Compound, Symmetry, Case, Functional, Result
lanthanum tantalate, "P2/c, monoclinic", -, the Bethe-Salpeter equation (on r2SCAN's bands), binding energy of the lowest singlet exciton by the Bethe-Salpeter equation 1.021 eV; height of the first bright exciton above the lowest singlet 127 meV; total oscillator strength of the first bright exciton 0.10 per nm³; best-polarised oscillator strength of the first bright exciton 0.3 per nm³; height of the lowest singlet exciton above the lowest triplet 120.2 meV
potassium hexafluorotantalate, "Fm-3m, cubic", -, the Bethe-Salpeter equation (on r2SCAN's bands), binding energy of the lowest singlet exciton by the Bethe-Salpeter equation 4.855 eV; height of the first bright exciton above the lowest singlet 665 meV; total oscillator strength of the first bright exciton 0.21 per nm³; best-polarised oscillator strength of the first bright exciton 0.2 per nm³; height of the lowest singlet exciton above the lowest triplet 431.8 meV
LuAgF4, "P-6, hexagonal", -, the Bethe-Salpeter equation (on r2SCAN's bands), binding energy of the lowest singlet exciton by the Bethe-Salpeter equation 1.372 eV; separation of the lowest singlet from the first that isn't dark 343 meV; height of the lowest singlet exciton above the lowest triplet 392.8 meV
cristobalite-type boron phosphate, -, gap: G0W0, the Bethe-Salpeter equation (on r2SCAN's bands), binding energy of the lowest singlet exciton by the Bethe-Salpeter equation 1.383 eV; height of the first bright exciton above the lowest singlet 668 meV; separation of the lowest singlet from the first that isn't dark 561 meV; height of the lowest singlet exciton above the lowest triplet 455.3 meV
Al2Si4O11, "P1, triclinic", -, the Bethe-Salpeter equation (on r2SCAN's bands), binding energy of the lowest singlet exciton by the Bethe-Salpeter equation 0.942 eV; height of the lowest singlet exciton above the lowest triplet 143.3 meV
magnesium hexafluorosilicate, "R-3, rhombohedral", -, the Bethe-Salpeter equation (on r2SCAN's bands), binding energy of the lowest singlet exciton by the Bethe-Salpeter equation 1.986 eV; height of the first bright exciton above the lowest singlet 683 meV; separation of the lowest singlet from the first that isn't dark 683 meV; total oscillator strength of the first bright exciton 0.32 per nm³; best-polarised oscillator strength of the first bright exciton 0.5 per nm³
KNa2LiBe2F8, P-3m1, -, the Bethe-Salpeter equation (on r2SCAN's bands), binding energy of the lowest singlet exciton by the Bethe-Salpeter equation 1.928 eV; height of the first bright exciton above the lowest singlet 0.000 meV; separation of the lowest singlet from the first that isn't dark 0.000 meV; total oscillator strength of the first bright exciton 2.20 per nm³; best-polarised oscillator strength of the first bright exciton 3.3 per nm³; height of the lowest singlet exciton above the lowest triplet 245.8 meV
NaCaBe2F7, "Pna21, orthorhombic", -, the Bethe-Salpeter equation (on r2SCAN's bands), binding energy of the lowest singlet exciton by the Bethe-Salpeter equation 1.533 eV; height of the first bright exciton above the lowest singlet 107 meV; separation of the lowest singlet from the first that isn't dark 0.000 meV; total oscillator strength of the first bright exciton 0.24 per nm³; best-polarised oscillator strength of the first bright exciton 0.7 per nm³; height of the lowest singlet exciton above the lowest triplet 57.9 meV